When Y3VPd12 (space group P4/mmm, No. 123) is calculated with r2SCAN, the length of lattice vector a is 4.038 Å and the length of lattice vector c is 16.11 Å.